Computed values

In5P4Sb in Cm, +1% uniaxial strain along [100]
functional: Hartree-Fock
energy relative to the unstrained structure: 1.046 meV atom⁻¹
uniaxial stress σ (positive in tension): 1.187 GPa